compound	symmetry	case	functional	formation energy of a 5 nm particle, from slabs that a learned potential relaxed and DFT didn't [eV per atom]
ScNbO4	P-1	-	r²SCAN, with faces that a learned potential relaxed and DFT didn't	-3.157
GdHI	P-6m2	face: (0 0 1)	r²SCAN, with faces that a learned potential relaxed and DFT didn't	-0.816
EuZnAsF	R-3m	-	r²SCAN, with faces that a learned potential relaxed and DFT didn't	-1.941
Nd2O2(CO3)	Cmcm	-	r²SCAN, with faces that a learned potential relaxed and DFT didn't	-2.882
BaGa2H2	P-3m1	face: (0 0 1)	r²SCAN, with faces that a learned potential relaxed and DFT didn't	-0.429
EuO(OH)	P21/m	-	r²SCAN, with faces that a learned potential relaxed and DFT didn't	-2.335
ordered LaOBr0.5Cl0.5	P4mm	-	r²SCAN, with faces that a learned potential relaxed and DFT didn't	-3.282
SrSiF6	R-3m	-	r²SCAN, with faces that a learned potential relaxed and DFT didn't	-3.765
BaCu2AsF	R-3m	-	r²SCAN, with faces that a learned potential relaxed and DFT didn't	-1.415
CaPdF4	I4/mcm	-	r²SCAN, with faces that a learned potential relaxed and DFT didn't	-2.751
CuNbF6	P312	-	r²SCAN, with faces that a learned potential relaxed and DFT didn't	-2.800
EuSn2Sb2	P-3m1	face: (0 0 1)	r²SCAN+rVV10, with faces that a learned potential relaxed and DFT didn't	-0.324